Simulation summary

1T-titanium diselenide, sheet, number of layers: 2 by DFT-PBEsol -> density of states within about 0.2 eV of the Fermi level 0.292 states/eV per atom
Heusler MnAu$_{2}$Al, (110) surface plane, 9.0-Å-thick slab by LDA (VWN) -> density of states within about 0.2 eV of the Fermi level 0.496 states/eV per atom, spin polarisation near the Fermi level -29.16 %, largest spin moment on one atom 4.021 μB
MoCrC2 (P-3m1), (10-10) surface, 4.9 Å film by rev-vdW-DF2 (remark: doubtful) -> density of states within about 0.2 eV of the Fermi level 0.884 states/eV per atom
pyrite iridium disulfide, (001) surface plane, 11.3-Å-thick slab by DFT-PBEsol -> density of states within about 0.2 eV of the Fermi level 0.356 states/eV per atom
CaPd$_{2}$Ge$_{2}$ (I4/mmm, no. 139), (100) surface plane, 4.4-Å-thick slab by optB88-vdW -> density of states within about 0.2 eV of the Fermi level 0.659 states/eV per atom
Zr$_{2}$NbCN$_{2}$ (Imm2, no. 44) by r²SCAN+rVV10 -> density of states within about 0.2 eV of the Fermi level 0.314 states/eV per atom
AgSe (F$\bar{4}$3m, no. 216) by DFT-PBE -> density of states within about 0.2 eV of the Fermi level 0.859 states/eV per atom, mean Fermi velocity 5.207 10⁵ m/s
YNbPd (I4mm, no. 107), (110) surface plane, 4.6-Å-thick slab by DFT-PBEsol -> density of states within about 0.2 eV of the Fermi level 1.125 states/eV per atom
CsCl-type iron monoaluminide, (110) surface plane, 4.0-Å-thick slab by DFT-PBEsol (remark: doubtful) -> density of states within about 0.2 eV of the Fermi level 0.932 states/eV per atom
TaSi (P63/mmc), (0001) surface, 14.8 Å film by DFT (LDA) (remark: doubtful) -> density of states within about 0.2 eV of the Fermi level 0.642 states/eV per atom
CrAu$_{4}$ (I4/m, no. 87), (110) surface plane, 9.2-Å-thick slab by DFT-PBE -> density of states within about 0.2 eV of the Fermi level 0.483 states/eV per atom, spin polarisation near the Fermi level 37.62 %
rock-salt TiN (Fm-3m) by DFT-PBE -> density of states within about 0.2 eV of the Fermi level 0.404 states/eV per atom, mean Fermi velocity 7.295 10⁵ m/s